First-principles data

Compound, Space group, Case, Method, Remark, Result
C26H18Se2, P-1, P = 0.5 GPa, r2SCAN, doubtful, reciprocal of the direction-averaged inverse hole effective mass 3.288 m0
C10H22MnN4O16P4, P-1, P = 7.5 GPa, HSE06, doubtful, reciprocal of the direction-averaged inverse hole effective mass 8.845 m0
Hf2SnS4Se2, P3m1, P = 1 GPa, OFR2, -, reciprocal of the direction-averaged inverse hole effective mass 0.332 m0
Ba2PbTe3, P-3m1, -, LDA, -, reciprocal of the direction-averaged inverse hole effective mass 0.523 m0; arithmetic mean of the Voigt and Reuss shear moduli 20.78 GPa; Young's modulus (Voigt–Reuss–Hill average) 53.61 GPa; single-crystal elastic constant C11 68.92 GPa; single-crystal elastic constant C12 21.69 GPa
MgHg2Zn3Te6, Pmm2, -, SCAN+rVV10, -, reciprocal of the direction-averaged inverse hole effective mass 0.161 m0
Mg4Ta2O9, P321, -, LDA, -, reciprocal of the direction-averaged inverse hole effective mass 1.542 m0
Zr4N4AtI3, P-1, -, r²SCAN+D3(BJ), -, reciprocal of the direction-averaged inverse hole effective mass 0.398 m0; total-energy difference E − E(ordered Fmm2) 0.098 meV/atom
C6H2F4O2, P21/c, P = 1 GPa, rVV10, doubtful, reciprocal of the direction-averaged inverse hole effective mass 7.732 m0
distrontium divanadate, Cmcm, using the Sr2Ta2O7 cell parameters, r2SCAN, doubtful, reciprocal of the direction-averaged inverse hole effective mass 2.695 m0
C8H18As2O4, C2/m, P = 1 GPa, r²SCAN+D3(BJ), doubtful, reciprocal of the direction-averaged inverse hole effective mass 3.493 m0
indium gallium zinc oxide, R3m, "(11-20) plane strained biaxially by +3%, remaining dimensions unchanged", BLYP, -, reciprocal of the direction-averaged inverse hole effective mass 0.794 m0; E(ε) − E(0) 20.93 meV/atom; mean in-plane stress (negative in compression) 8.196 GPa
AgTePSe, R3m, -, r2SCAN, doubtful: the gap is so narrow that the bands may be inverted, reciprocal of the direction-averaged inverse hole effective mass 0.054 m0